With DFT (r2SCAN), we obtain for LiMgAgC4 (space group Cm) an average volume per atom of 15.7 Å3/atom.
Calculations on La2HgSb4 (space group P-4m2) with DFT (r2SCAN) yield an average volume per atom of 30.4 Å3/atom.
Calculations on Sr2CrO3 (space group Immm) with DFT (r2SCAN) yield an average volume per atom of 14.8 Å3/atom.
With r2SCAN+U, we obtain for TiV2O6 (space group Pmn21) an average volume per atom of 10.1 Å3/atom.
With DFT-PBE, we obtain for Zr2SF (space group P63/mmc) an average volume per atom of 16.4 Å3/atom.
Calculations on LaMgIO6 (space group P-31c) with DFT-PBE yield an average volume per atom of 13.9 Å3/atom.
With DFT (r2SCAN), we obtain for Lu12Co5Pd2 (space group Imm2) an average volume per atom of 21.5 Å3/atom.
Calculations on MnFeP (space group Pm) with DFT (r2SCAN) yield an average volume per atom of 11.9 Å3/atom.